Relaxed structures from a DFT study of the aqueous cleavage of the Si-O bond of SiF3-OSO2OH (a cluster model of SiO2 in sulfuric acid) by OH⁻; 3 further explicit waters

They can include metastable forms and fragments. Learned potentials proposed many of the starting structures.

The products' complex (3 F, 8 H, 8 O, 1 S and 1 Si atoms, charge -1, singlet), relaxed in B3LYP-D4 in a continuum of water:
21
pbc="F F F"
O -2.341 -0.674 1.521
S -2.664 -0.642 0.091
O -4.08 -0.74 -0.2
O -2.017 0.503 -0.58
O -2.039 -1.948 -0.55
Si 1.67 1.656 -1.007
F 2.896 2.061 -2.067
F 0.704 2.817 -1.605
F 2.614 1.972 0.278
O 0.508 -2.032 -0.162
O 0.357 -0.388 2.168
O 0.334 1.337 0.215
O 1.514 0.107 -1.566
H 2.106 -0.135 -2.296
H 0.888 -1.308 -0.714
H 0.657 -1.725 0.753
H 0.598 -0.169 3.081
H -0.572 1.057 -0.128
H 0.51 0.744 1.013
H -0.622 -0.502 2.153
H -1.022 -1.99 -0.397
